First-principles data

Formula, Case, Method, Remark, Local p-channel spin population (PAW-sphere projection) [electrons]
monoclinic HfO2, "Ni_Hf, charge 0, spin 1, about C1 symmetry, nucleus: O with 3 Hf at 2.03 to 2.16 Å, 4.5 Å from the atom with the most spin", HSE06 hybrid DFT, the ground state is unsure, 0.028